- trigonal ordered Mg₀.₅Hg₀.₅Se (P3m1), Seᵢ defect, optimal growth conditions for forming the defect: r²SCAN+rVV10 with HSE06 band edges energy of formation for net charge +2 with the electron chemical potential at the VBM 0.59 eV, energy of formation for net charge +1 with the electron chemical potential at the VBM 0.94 eV, energy of formation for net charge 0 with the electron chemical potential at the VBM 1.36 eV
- corundum (Al₂O₃), Ge_Al–Mg_Al center: HSE trap level E_t − E_v (+/0) 0.20 eV, donor ionization energy (+/0) 7.91 eV, trap level E_t − E_v (0/2-) 6.08 eV, trap depth E_c − E_t (0/2-) 2.02 eV
- tetragonal hafnium nickel silicide (HfNi₂Si₂) (I4/mmm), V_Ni× defect, in the nickel-rich limit: r²SCAN defect formation energy (no ionic relaxation) 1.63 eV, change in net magnetisation 0.0 μB
- monoclinic ordered Hf₀.₅Zr₀.₅O₂ (Pc), Sc_Hf–Y_Hf center, atomically ordered alloy: HSE association energy (Fermi level in the middle of the gap, > 0 is attractive) -0.14 eV, association energy (Fermi level at the conduction band minimum, > 0 is attractive) -0.14 eV, association energy (neutral defects, > 0 is attractive) 0.56 eV
- zircon-type HfO₄Si, Al_Si–F_O center: r²SCAN (remark: Al_Si–F_O(-2) has rearranged away from the named sites; the host may rearrange around Al_Si–F_O(-2)) trap level E_t − E_v (0/2-) 5.57 eV
- orthorhombic B₄CaO₇ (Pmn2₁), Si_B defect, Wyckoff position 4b at (0.12, 0.67, 0.49), most favourable chemical potential limit for the defect: r²SCAN with HSE06 band edges defect formation energy at mid-gap 1.73 eV
- GaRhO3 (R-3), (0001) surface, ending in Ga over 3 O: r²SCAN surface energy per unit area 1.09 J m⁻²
- marcasite-type RuTe₂ (Pnnm), N_Te defect: r²SCAN with HSE06 band edges (remark: further charges may be stable) trap level E_t − E_v (+/-) 0.72 eV, trap depth E_c − E_t (+/-) 0.36 eV
- monoclinic AgBrH₃N (001) (P2₁/m), H-terminated, with 2 H beneath: r²SCAN+rVV10 computed surface bandgap E_g 2.67 eV
- monoclinic O₁₂P₂SeZr₂ (001) (Cc), ZrO-terminated, with O beneath, from the bulk band edges: r²SCAN ionization energy 8.28 eV
- tetragonal strontium zinc nitride (Sr₂ZnN₂) (I4/mmm), Li_Zn defect, optimal growth conditions for forming the defect: r²SCAN with HSE06 band edges defect formation energy at mid-gap 1.00 eV
- monoclinic magnesium cadmium oxide (Mg₅CdO₆) (C2/m), Al_Mg defect, 2a (0, 0, 0): r²SCAN with HSE06 band edges trap level E_t − E_v (+/0) 4.53 eV, donor ionization energy (+/0) 0.03 eV
- La3ONS2 (C2/m): r²SCAN with HSE06 band edges p-type Fermi-level pinning energy relative to the valence band maximum 1.80 eV, n-type doping limit (E_CBM − E_F) 0.20 eV
- monoclinic strontium vanadium oxide (SrVO₃) (P2₁/m), (11-1) facet, O-terminated, with 2 O beneath: r²SCAN+U outward relaxation of surface O atoms relative to the slab center -0.19 Å
- Hf7ZrO16 (P1), Cr on Hf's site, site 1a at 0.53 0.03 0.56: HSE trap level E_t − E_v (2+/+) 0.40 eV, trap depth E_c − E_t (2+/+) 5.50 eV, trap level E_t − E_v (+/0) 0.97 eV, donor ionization energy (+/0) 4.94 eV, acceptor ionization energy (0/-) 1.62 eV, trap depth E_c − E_t (0/-) 4.29 eV
- cubic barium platinum germanide (BaPt₄Ge₁₂) (Im-3), (100) facet, terminated by 3 Ge (out of 4 Ge), with 4 Pt beneath: r²SCAN workfunction 4.53 eV